First-principles data

amorphous HfO$_2$ with 6.7×10¹⁴ OH/cm², reaction O-H* + Ru(tmm)(CO)3 → O-Ru(CO)3(tmm·H)* (Ru(tmm)(CO)3 = tricarbonyl(trimethylenemethane)ruthenium) at a full inhibitor layer of acetylacetone (enol) (bound by Hacac + OH* → C5H7O2* + H2O; 3.3 per nm²), 1.19 nm² cell, gas at 10 Pa / transition-state theory on optB88-vdW//r2SCAN+rVV10 (remark: not checked against measurements; a higher saddle may lie on the way; a surface atom is drawn up, over an unknown barrier; an unconfirmed saddle; one patch of a glass that a learned potential made; the product can fall back, so it assumes a further step that takes 1 s; with estimated vibrations) / base-10 logarithm of the per-site net rate in s⁻¹ at 150 °C, assuming no competing reactions: -33.5 / base-10 logarithm of the per-site net rate in s⁻¹ at 250 °C, assuming no competing reactions: -29.9 / base-10 logarithm of the per-site net rate in s⁻¹ at 350 °C, assuming no competing reactions: -27.4
bare W(110), reaction C3H9Si* + H2O → C3H10Si + OH* at a full inhibitor layer of chlorotrimethylsilane (bound by SiMe3Cl → SiC3H9* + Cl*; 2.0 per nm²), 1.48 nm² cell, gas at 10 Pa / transition-state theory on r2SCAN+rVV10 (remark: this method missed its lab check on layers' densities and losses; includes a rearrangement of the surface; the adsorbed product is no minimum; the products lie above the transition state) / base-10 logarithm of the per-site net rate in s⁻¹ at 150 °C, assuming no competing reactions: -8.9 / base-10 logarithm of the per-site net rate in s⁻¹ at 250 °C, assuming no competing reactions: -3.6 / base-10 logarithm of the per-site net rate in s⁻¹ at 350 °C, assuming no competing reactions: -0.1 / base-10 logarithm of the per-site net rate in s⁻¹ at 450 °C, assuming no competing reactions: 2.4